SrMg5 (P6/mmm) by MACE-MPA-0 (machine-learned potential) (remark: without LO-TO splitting) → highest optical phonon frequency at Γ 230 cm^-1
HfTaW (Imma) by DFT (LDA) → volume 18.2 Å³/atom
BaZn2GaSn (I4mm) by SevenNet-0 (machine-learned potential) (remark: doubtful: it relaxed to a cell whose proportions differ from the given one's by over 8%) → bulk modulus 37 GPa
Ti2Zr2BiSb (Cmcm) by DFT (r2SCAN) → volumetric mass density 7.788 g/cm3, average nearest-neighbour interatomic distance 2.846 angstrom, cell parameter a 5.847 angstrom, b-axis length 15.18 angstrom, length of lattice vector c 5.850 angstrom, average distance from Bi to its 9 nearest neighbors 2.991 angstrom
NbV2RuN4 (P3m1) by PET-MAD-S 1.6 (machine-learned potential) → bulk modulus 302 GPa
Cr3Co4Ge2 (P-3m1) by DFT (r2SCAN) → density of states within about 0.2 eV of the Fermi energy 0.614 states/eV per atom, spin polarization near the Fermi level 35.59 %, largest atomic spin magnetic moment 2.547 μ_B
Ni3Sn4 (C2/m), +3.6% shear strain between [010] and [100] by DFT (r2SCAN) → lowest optical phonon frequency at Γ (imaginary shown as negative) 96.57 cm^-1
Ba4SSe3 (P4/mmm) by DFT (LDA) → volume 33.3 Å³/atom
AuSn2Sb (R-3m), +2% (0001) biaxial strain by LAK → density of states within about 0.2 eV of the Fermi energy 0.413 states/eV per atom, ⟨v_F⟩ 9.652 10⁵ m/s, E_strained − E_unstrained 3.552 meV/atom, mean biaxial stress (tension positive) 0.929 GPa
BaPtAl2 (R-3m) by PET-OMat-S (machine-learned potential) (remark: without LO-TO splitting) → highest optical phonon frequency at Γ 338 cm^-1
La2Y2O4TeSe (Amm2), -1% (001) biaxial strain by DFT (r2SCAN) → static dielectric constant ε_0 24.0
MnPt2Ni9 (P-3m1) by SOGGA11 → density of states within about 0.4 eV of the Fermi energy 1.485 states/eV per atom, spin polarization near the Fermi level -41.58 %, largest atomic spin magnetic moment 3.531 μ_B, excess enthalpy over a mechanical mixture of Pm-3m MnNi3 and Pm-3m PtNi3 -1.513 meV/atom